First-principles data

1. Si, Ge_Si-N_Si, net spin 0 μB at charge +1 and 1 μB at charge 0: r²SCAN + one-dimensional multiphonon theory with HSE06 coupling (remark: the carrier changes its orbital on the way; such values missed their lab check badly, and real capture can be far faster) direct multiphonon capture cross-section at 300 K (hole capture at charge 0) 1.9e-15 cm²
2. α-Al2O3 in R-3c, La on Al's site next to a vacancy of O, net spin 1 μB at charge -1 and 0 μB at charge -2: HSE06 + one-dimensional multiphonon theory (remark: the spin is unsure; depends on where the coupling is taken; such values missed their lab check badly, and real capture can be far faster) direct multiphonon capture cross-section at 300 K (electron capture at charge -1) 1.6e-20 cm², direct multiphonon capture cross-section at 150 K (electron capture at charge -1) 7.1e-22 cm², direct multiphonon capture cross-section at 450 K (electron capture at charge -1) 1.1e-19 cm², direct multiphonon capture coefficient at 300 K (electron capture at charge -1) 3.1e-13 cm³/s, activation energy of the capture cross-section near 300 K (electron capture at charge -1) 0.13 eV
3. ZnO, Cu_Zn-V_Zn, net spin 3 μB at charge 0 and 2 μB at charge -1: DD-r²SCAN + one-dimensional multiphonon theory with HSE06 coupling (remark: a lower electronic state was found; the carrier changes its orbital on the way; from an extrapolated curve; such values missed their lab check badly, and real capture can be far faster) direct multiphonon capture cross-section at 300 K (electron capture at charge 0) 2.4e-19 cm²
4. GaN, F_N-S_N, net spin 1 μB at charge +2 and 0 μB at charge +1: HISS + one-dimensional multiphonon theory with HSE06 coupling (remark: one charge is never the lowest (negative U); the pair isn't bound at some charges; from an extrapolated curve; such values missed their lab check badly, and real capture can be far faster) direct multiphonon capture cross-section at 300 K (electron capture at charge +2) 2e-14 cm²
5. 4H-SiC, N_C-V_C, on the hexagonal site of C and the quasi-cubic site of C, net spin 0 μB at charge +1 and 1 μB at charge 0, in a metastable form at charge 0: HSE06 + one-dimensional multiphonon theory (remark: other routes probably dominate; such values missed their lab check badly, and real capture can be far faster) direct multiphonon capture cross-section at 300 K (hole capture at charge 0) 8.6e-23 cm², direct multiphonon capture cross-section at 150 K (hole capture at charge 0) 2e-23 cm², direct multiphonon capture cross-section at 450 K (hole capture at charge 0) 4.3e-22 cm², direct multiphonon capture coefficient at 300 K (hole capture at charge 0) 7.8e-16 cm³/s, activation energy of the capture cross-section near 300 K (hole capture at charge 0) 0.08 eV
6. monoclinic ZrO2, O_i defect, net spin 0 μB at charge 0 and 1 μB at charge -1: HSE06 + one-dimensional multiphonon theory (remark: a lower electronic state was found; one charge is never the lowest (negative U); one vibration describes it poorly; from an extrapolated curve; such values missed their lab check badly, and real capture can be far faster) direct multiphonon capture cross-section at 300 K (electron capture at charge 0) 5.1e-17 cm², direct multiphonon capture cross-section at 150 K (electron capture at charge 0) 3.2e-18 cm², direct multiphonon capture cross-section at 450 K (electron capture at charge 0) 2.2e-16 cm², direct multiphonon capture coefficient at 300 K (electron capture at charge 0) 3.4e-10 cm³/s, activation energy of the capture cross-section near 300 K (electron capture at charge 0) 0.10 eV
7. tetragonal SrTiO3 in I4/mcm, Mo_Ti defect, net spin 1 μB at charge +1 and 2 μB at charge 0: HSE06 + one-dimensional multiphonon theory (remark: the carrier changes its orbital on the way; depends on the cell's size; may include a distortion of the host itself; such values missed their lab check badly, and real capture can be far faster) direct multiphonon capture cross-section at 300 K (electron capture at charge +1) 1.1e-14 cm², direct multiphonon capture cross-section at 450 K (electron capture at charge +1) 8.9e-15 cm², direct multiphonon capture coefficient at 300 K (electron capture at charge +1) 1.3e-07 cm³/s, activation energy of the capture cross-section near 300 K (electron capture at charge +1) -0.02 eV
8. monoclinic Ga2O3, P_O defect, on the O site with 3 Ga neighbours at a mean 1.91 Å, net spin 0 μB at charge +3 and 1 μB at charge +2, in a metastable form at charge +3: HISS + one-dimensional multiphonon theory with HSE06 coupling (remark: it has rearranged away from the named sites; one charge is never the lowest (negative U); one vibration describes it poorly; from an extrapolated curve; near or past the s-wave limit, so it only shows fast capture; such values missed their lab check badly, and real capture can be far faster) direct multiphonon capture cross-section at 300 K (electron capture at charge +3) 1.6e-13 cm²